With RPBE//rev-vdW-DF2, we obtain for MoBr₄* on CO-precovered Mo(110), 10.7 CO nm⁻² (1.12 nm² surface supercell) (remark: a rough estimate, and no saddle; the path's top lies elsewhere) an energy cost of forcing the molecule through the layer, with respect to the gas of 4.23 eV.